Computed values

According to PET-OMat-S (machine-learned potential), MoTaW2 (Ama2) has a speed of sound (shear waves, polycrystal) of 2.549 km/s and a Debye temperature from elastic constants of 331.3 K. At the PET-OMat-S (machine-learned potential) level, a V_Ni[0] center (site 2 of 3) in Ni3Pt5Ge2Si6 (Pm) (vs. pure elements, 32 atoms/cell) shows a formation enthalpy of 1.45 eV. According to PW91, ordered GaP0.5Sb0.5(11-20) (P3m1) (film thickness 6.2 Å) (remark: doubtful: it includes the strain energy of another functional's geometry) has a γ_surf of 0.43 J/m². According to revPBE, Sc2CSe (R-3m) has an average DOS within approximately ±0.2 eV of the Fermi level of 0.081 states/eV per atom.